{"formula": "Ni-Al compound Ni₃Al₄", "sg": "C2/m", "case": "(001) facet, 9.1 Å thick layer", "xc": "PBEsol", "E_vac − EF [eV]": 4.51}